formula	symmetry	theory	n(Ag 4d) per atom summed over filled states	occupied Ag 4d band center relative to the Fermi level [eV]
Sr6Ag5	Immm, #71	r2SCAN	9.9	-4.98